First-principles data

Task: estimate the r2SCAN+rVV10 result for AgInF4 (I-4m2).
Answer: ΔEf -2.2 eV/atom

Task: estimate the r2SCAN+rVV10 result for ThCaI6 (P-31c, #163).
Answer: ΔEf -1.5 eV/atom

Task: estimate the DFT (r2SCAN) result for K2Nb3Tc3Se6 (P-6).
Answer: ΔEf -0.9 eV/atom

Task: estimate the r2SCAN+U result for Cu3CrF12 (C2/c).
Answer: ΔEf -2.0 eV/atom

Task: estimate the DFT (r2SCAN) result for AlV3N (Pm-3m, #221).
Answer: ΔEf -0.7 eV/atom

Task: estimate the DFT-PBE result for Ni9Ga (P-1).
Answer: ΔEf -0.1 eV/atom

Q: What does HSEsol give for CaBaO2 (P6_3/mmc, #194)?
A: The ΔEf is -2.8 eV/atom.

Task: estimate the r2SCAN+rVV10 result for WTl2F6 (I4/mmm, #139).
Answer: ΔEf -2.3 eV/atom

Q: What does hybrid DFT (HSE06) give for lithium hexafluorosilicate (P4_2/mnm, #136)?
A: The ΔEf is -3.3 eV/atom.
As measured, Li2SiF6 (P321) has a formation enthalpy of -688.9 kcal/mol (298 K).

Q: What does r2SCAN+U+rVV10 give for MnVO4 (C2/m)?
A: The ΔEf is -2.2 eV/atom.

Task: estimate the DFT (r2SCAN) result for kiddcreekite WSnCu6S8.
Answer: ΔEf -0.5 eV/atom

Q: What does DFT (r2SCAN) give for CuAlGeS4 (I-4)?
A: The ΔEf is -0.7 eV/atom.

Task: estimate the DFT (r2SCAN) result for Pd2Ti2Mg (I4/mmm, #139).
Answer: ΔEf -0.6 eV/atom

Q: What does r2SCAN+U+rVV10 give for Fe2OCl4 (C2/c, #15)?
A: The ΔEf is -1.1 eV/atom.

Task: estimate the r2SCAN+U result for brannerite-type ZnV2O6 (C2/m).
Answer: ΔEf -2.2 eV/atom

Task: estimate the DFT-PBE result for V3B2S2 (P-3m1).
Answer: ΔEf -0.8 eV/atom

Q: What does DFT (r2SCAN) give for WCu2O4 (Fmm2, #42)?
A: The ΔEf is -1.5 eV/atom.

Task: estimate the r2SCAN+U result for CoMnIn2O6 (P21/c).
Answer: ΔEf -1.8 eV/atom

Q: What does DFT (r2SCAN) give for TlHgN3O6 (R3, #146)?
A: The ΔEf is -0.3 eV/atom.

Task: estimate the DFT (r2SCAN) result for Cu3Mn3GeAs2 (P4/nmm, #129).
Answer: ΔEf -0.2 eV/atom

Task: estimate the HSEsol result for NaMgGaP2 (P3m1).
Answer: ΔEf -0.6 eV/atom

Task: estimate the r2SCAN+rVV10 result for HgLaNaF6 (P3, #143).
Answer: ΔEf -3.2 eV/atom

Q: What does DFT-PBE give for CrOF2 (P3112)?
A: The ΔEf is -2.2 eV/atom.

Task: estimate the DFT (r2SCAN) result for Nb2BiCsO7 (Amm2, #38).
Answer: ΔEf -2.5 eV/atom

Q: What does DFT-PBE give for barium yttrium ruthenate (Fm-3m, #225)?
A: The ΔEf is -2.5 eV/atom.

Task: estimate the r2SCAN+rVV10 result for VSnRbSe4 (P2_1, #4).
Answer: ΔEf -0.8 eV/atom

Q: What does r2SCAN+rVV10 give for MgLuNaSe3 (R3m, #160)?
A: The ΔEf is -1.8 eV/atom.

Q: What does hybrid DFT (HSE06) give for Pd2MnF6 (R3, #146)?
A: The ΔEf is -1.8 eV/atom.

Task: estimate the DFT (r2SCAN) result for TaSrCsO4 (P2_12_12_1, #19).
Answer: ΔEf -2.9 eV/atom

Task: estimate the DFT (r2SCAN) result for RhCs3O3 (P-1, #2).
Answer: ΔEf -1.2 eV/atom

Task: estimate the hybrid DFT (HSE06) result for BaLuCuTeS2 (Cmcm).
Answer: ΔEf -1.7 eV/atom

Q: What does DFT (r2SCAN) give for TiHf2ScN5 (Cm, #8)?
A: The ΔEf is -1.9 eV/atom.